Computed values

Q: What does r2SCAN give for a Ga atom (bonded to 5 O; 3.84 Å from the defect) at an O vacancy holding one H (charge +1; as H on metal; the missing O was bonded to 3 Ga; nearest metals Ga at 1.9 Å, Ga at 2.0 Å, Ga at 2.1 Å, Ga at 3.0 Å and Ga at 3.5 Å) in amorphous Ga-Zn oxide (Ga:Zn = 5:1) (remark: such values missed their lab check; a learned potential made the glass)?
A: The quadrupole coupling C_Q of ⁷¹Ga is -20.3 MHz and the field-gradient asymmetry η is 0.53.